First-principles data

Task: estimate the r2SCAN+rVV10 with PBEsol's Born charges and ε∞ result for (Al, F) co-doped anatase TiO₂ (1 Al_Ti + 1 F_O in 16 f.u.) (lowest arrangement found, stress-free, space group Pm, the ideal anatase cell's axes a ≤ b, single domain at 0 K and fixed strain) (remark: this method missed its lab check).
Answer: permittivity between fields of ±1 MV/cm (along b) 50.4, polarization induced by 1 MV/cm (along b) 4.38 μC/cm² and energy density stored at 1 MV/cm (along b) 2.17 J/cm³

Q: What does r2SCAN with HSE06 band edges give for interstitial C in WO3 [P21/c] (with the pure elements as reservoirs) (remark: a lower state may be missing; not checked against measurements)?
A: The formation energy with Fermi level in mid gap is -2.83 eV and the most stable charge with Fermi level in mid gap is 4 e.

Q: What does harmonic transition-state theory on RPBE//rev-vdW-DF2 give for *SiHCl → *SiH + *Cl over Mo(111) (remark: no saddle, as the path falls straight to the products; a reactant or product has no intact minimum)?
A: The log10 of the backward rate constant in s⁻¹ (300 °C, per site at unit coverages) is -1.8.

Task: estimate the HSE06 (relaxed in HSE06) + transition-state theory with r2SCAN prefactors result for a-InGaZnO₄ (cooled at 270 K/ps) with interstitial H (mean over samples) (remark: a learned potential made the glass; the activation energy is too high, to judge by measurements).
Answer: activation energy of the defect's diffusivity (charge +1, 100 to 400 °C) 1.32 eV

Q: What does RPBE ΔSCF on r2SCAN+rVV10 geometries give for a surface Ru atom (bonded to 6 Al and 4 Ru, and to 2 Br of the adsorbate; 0.3 Å above the adsorbate-free surface's top heavy atom) beside reacted SiBr4 (split into BrSi (on Ru), 2 × Br (on Al and Ru) and Br (on Ru)) on bare, unpassivated (110) RuAl (coverage 1.00 per nm²) (remark: its lab check passed, but had no case like this; other products may be lower)?
A: The core-level Ru 3d5/2 binding-energy shift (relative to the substrate's own line) is 0.24 eV.

Q: What does rev-vdW-DF2//r2SCAN+rVV10 give for the reaction Ni* + 2 Cl* + 2 Hacac(g) → Ni(acac)2(g) + 2 HCl(g) at the added Ni atom (originally bonded to 4 Cl) on NiCl2(10-14) with one added NiCl2 unit (1.44 nm² cell) (remark: r2SCAN+rVV10 missed its lab check on which materials etch; another spin state is close in energy; its electronic state is in doubt)?
A: The overall reaction energy per atom removed is 0.17 eV.

Task: estimate the ωB97M-V/C-PCM//B3LYP-D4 result for the aqueous cleavage of the Si-N bond of SiF3-NHSiH3 (a cluster model of silicon nitride) by HF with H3O⁺ (3 further explicit waters, etchant at 1 mol/L, its parts already together, associative path) (remark: this method missed its lab check; the vibrations don't confirm a saddle).
Answer: Gibbs energy of the first transition state relative to the separated reactants (Si-F forms and H transfer, 25 °C) 43.3 kJ/mol

Task: estimate the ωB97M-V/SMD//B3LYP-D4 result for H₂O₂-induced Si–C bond oxidation in aqueous medium for a cluster mimicking low-k SiOC:H (Si(OSiH₃)₃-CH₃) (3 further explicit waters, etchant at 1 mol/L, multistep oxidation) (remark: this method missed its lab check).
Answer: electronic energy of the reactant complex relative to the separated reactants -25.7 kJ/mol, electronic energy of the first transition state relative to the separated reactants (Si-O forms and 2 H transfers) 40.0 kJ/mol, electronic energy of the intermediate relative to the separated reactants (adduct) 31.8 kJ/mol and electronic energy of the product complex relative to the separated reactants -370.2 kJ/mol

Task: estimate the HSE06 ΔSCF on r2SCAN+rVV10 geometries result for a C atom (bonded to 3 H and Si; one of 3 alike) of intact adsorbed SiMe3Cl on hydroxylated monoclinic ZrO2(-111), with 4.5 bridging OH per nm² (coverage 0.75 per nm²) (remark: its lab check passed, but had no case like this; at best metastable, as a reacted form is lower).
Answer: core-level C 1s binding energy (from the vacuum level of the adsorbate-free surface, calibrated to one measured line) 289.89 eV

Task: estimate the ωB97M-V//r2SCAN+rVV10 result for the reaction O-H* + HfCl4 → O-HfCl3* + HCl (first ligand exchange) on SiO₂(101) surface (α-cristobalite) bearing 4.9 OH/nm² as single silanols (1.63 nm² cell) (remark: not checked against measurements).
Answer: adsorption energy before reaction (negative if bound) -1.24 eV and reaction energy (from the separated reactants to the separated products) -0.75 eV

Task: estimate the r2SCAN result for polar orthorhombic (Pca21) HfO2 with V on 3.12% of the cation sites and N on 1.56% of the anion sites (stress-free, one quasi-random Hf31VO63N cell) (remark: not checked against measurements).
Answer: lattice constant a 5.255 Å, lattice constant b 5.021 Å and lattice constant c 5.055 Å

Q: What does transition-state theory on rev-vdW-DF2//r2SCAN+rVV10 give for the reaction (O)2Al(OiPr)* + H2O → (O)2Al(OH)* + iPrOH (co-reactant's ligand exchange; following O-H* + AlMe2(OiPr) → O-AlMe(OiPr)* + CH4 and then O-H* + O-AlMe(OiPr)* → (O)2Al(OiPr)* + CH4; the grafted Al is bonded to one Al, two O and one OH of the surface) on hydroxyl-covered α-Al₂O₃(0001) surface bearing 15.3 bridging OH groups nm⁻² (1.37 nm² cell) (remark: r2SCAN+rVV10 missed its lab check on barriers; the products lie above the transition state)?
A: The log10 of the rate constant of crossing the barrier in s⁻¹ (from the adsorbed state, 300 °C) is 9.0 and the log10 of the rate constant of crossing the barrier in s⁻¹ (from the adsorbed state, 400 °C) is 9.7.